Within r2SCAN+U, VSiB2O6 (R-3) is found to have a net magnetization of 0.00 μB/atom.

Within r²SCAN, Fe5ZrGe (Pmn21) is found to have a net magnetization of 1.74 μB/atom.

cubic double perovskite RuCrSr2O6 was studied in r²SCAN, where its net magnetization equals 0.00 μB/atom.

Cu3Ni2 (P4132) was studied in r²SCAN (remark: the magnetic order is undecided), where its net magnetization equals 0.14 μB/atom.

MgV8O20 (Pm) was studied in r2SCAN+rVV10 (remark: the magnetic order is undecided), where its net magnetization equals 0.07 μB/atom.

CuGaSnGeAs4 (I-4) was studied in r²SCAN, where its net magnetization equals 0.00 μB/atom.

TaLaBa2O6 (C2/m) was studied in r²SCAN, where its net magnetization equals 0.00 μB/atom.

Within r2SCAN+rVV10, GeRu2O7 (C2221) is found to have a net magnetization of 0.00 μB/atom.

Zn3RuO4 (I4/mmm) was studied in r²SCAN, where its net magnetization equals 0.00 μB/atom.

Within r²SCAN, Hf3Mn4Ni9 (P-3m1) (remark: the magnetic order is undecided) is found to have a net magnetization of 0.43 μB/atom.

Sc3O4 (Fd-3m) was studied in r²SCAN (remark: the magnetic order is undecided), where its net magnetization equals 0.06 μB/atom.

Within r2SCAN+U, Co2MgO3 (P-3m1) is found to have a net magnetization of 0.00 μB/atom.